{"compound": "aluminium nitride", "system": "substitutional magnesium impurity at the aluminum site complexed with a substitutional silicon impurity at the aluminum site (MgAl–SiAl), charge 0, C1 symmetry, atom: the defect's Si, with 4 N as neighbours", "method": "DFT (r2SCAN)", "on-site force constant along the stiffest axis (all other atoms fixed) [eV/Å²]": 35.6, "middle eigenvalue of the on-site force-constant matrix with all other atoms held fixed [eV/Å²]": 30.2, "lowest eigenvalue of the single-atom Hessian (all other atoms frozen) [eV/Å²]": 28.7}
{"compound": "4H-carborundum", "system": "carbon antisite on the silicon site complexed with a substitutional fluorine impurity at the carbon site (CSi–FC), 4H polytype, charge +2, Cs symmetry, atom: the defect's C, with 3 C as neighbours", "method": "DFT (r2SCAN)", "on-site force constant along the stiffest axis (all other atoms fixed) [eV/Å²]": 27.6, "middle eigenvalue of the on-site force-constant matrix with all other atoms held fixed [eV/Å²]": 26.7, "lowest eigenvalue of the single-atom Hessian (all other atoms frozen) [eV/Å²]": 11.7}
{"compound": "gallium mononitride", "system": "substitutional boron impurity at the gallium site complexed with the nitrogen self-interstitial (B_Ga–N_i), charge -1, Cs symmetry, atom: the defect's B, with 4 N as neighbours", "method": "DFT (r2SCAN)", "on-site force constant along the stiffest axis (all other atoms fixed) [eV/Å²]": 35.8, "middle eigenvalue of the on-site force-constant matrix with all other atoms held fixed [eV/Å²]": 16.2, "lowest eigenvalue of the single-atom Hessian (all other atoms frozen) [eV/Å²]": 11.2}